First-principles data

crystal	space group	method	mean Se–neighbor distance (5 nearest neighbors) [Å]
Mg2Ca2Se3S	Amm2	hybrid DFT (HSE06)	2.822
ordered Hf3Te1.5Se0.5	Amm2	r²SCAN+D3(BJ)	2.765